Crystal	Space group	Theory	Result
tetragonal ordered Mg0.75Zn0.25Zr3	P4/mmm	DFT-r2SCAN	interband contribution to ε2 at 0.5 eV 78; interband contribution to ε2 at 0.75 eV 64; interband contribution to ε2 at 1 eV 55; interband contribution to ε2 at 1.25 eV 40; interband contribution to ε2 at 1.5 eV 30; interband contribution to ε2 at 2 eV 20
TiTaRhAu	P4mm	DFT-r2SCAN	interband contribution to ε2 at 3 eV 22; interband contribution to ε2 at 5 eV 11